Calculated properties

Within r2SCAN+SOC, a neutral Sc vacancy (next to 2 As, 3 P and 1 Sb) in Sc6P3As2Sb (C2/m) (36-atom cell) is found to have a N(E) within ~0.4 eV of EF of 0.244 states/eV per atom. A neutral Vac_Cu center in Ca2MgCu2 (P-3m1) (30-atom host supercell) was studied in DFT (LDA), where its N(E) within ~0.4 eV of EF equals 0.668 states/eV per atom. Within HSE12s, a Lu_Ta center (14-fold site) in Ta2Se (P4/nmm) (1-in-16 replacement) is found to have a N(E) within ~0.4 eV of EF of 0.424 states/eV per atom. Within DFT-r2SCAN, a Gd_Ce center in CeNi2 (Fd-3m) (1-in-8 replacement) is found to have a N(E) within ~0.4 eV of EF of 1.852 states/eV per atom, a spin polarization ratio near the Fermi energy of 19.55 %, a cell spin magnetic moment of 9.263 Bohr magnetons and a maximum local spin moment of 6.853 Bohr magnetons. A neutral Pt_Cu center in Pt2CuAl (I4/mmm) (32-atom host supercell) was studied in DFT-HSE06, where its N(E) within ~0.4 eV of EF equals 0.206 states/eV per atom. Within DFT-PBEsol, a neutral Vac_W center (site 1 of 3) in ordered W0.625Mo0.375 (P4/mmm) (32-atom host supercell) is found to have a N(E) within ~0.4 eV of EF of 0.587 states/eV per atom. Within r2SCAN+SOC, Ti3VSi2Ge2 (Pmmm) is found to have a N(E) within ~0.4 eV of EF of 0.579 states/eV per atom. Within DFT-HSE06, Zr2Nb2WC5 (Cm) is found to have a N(E) within ~0.4 eV of EF of 0.234 states/eV per atom. Within DFT-PBEsol, B substituting for C in Sc2ZrAlC (P4/mmm) (1 in 6) is found to have a N(E) within ~0.4 eV of EF of 0.397 states/eV per atom. SrMg6Au4 (P-6m2) was studied in r2SCAN+D3(BJ), where its N(E) within ~0.4 eV of EF equals 0.412 states/eV per atom. Ti6CSb2 (P-62m) was studied in r2SCAN+SOC, where its N(E) within ~0.4 eV of EF equals 0.827 states/eV per atom. Within SG4, a neutral Al_i center in BaCu2Al3 (P6/mmm) (36-atom host supercell) (remark: doubtful: a label or description may not fit the structure that was computed) is found to have a N(E) within ~0.4 eV of EF of 0.354 states/eV per atom. Within mBEEF, a neutral H_i center in Cu8Sb (I4/mmm) (27-atom host supercell) is found to have a N(E) within ~0.4 eV of EF of 0.286 states/eV per atom. C substituting for B in LaNi4B (P6/mmm) (1 in 6) was studied in r2SCAN+SOC, where its N(E) within ~0.4 eV of EF equals 0.568 states/eV per atom. A neutral Vac_Cu center in Cu2ZnGaTe4 (I-42m) (32-atom host supercell) was studied in DFT-r2SCAN, where its N(E) within ~0.4 eV of EF equals 0.506 states/eV per atom. Ti2Pt3Se10 (C2/m) was studied in DFT (LDA), where its N(E) within ~0.4 eV of EF equals 0.316 states/eV per atom.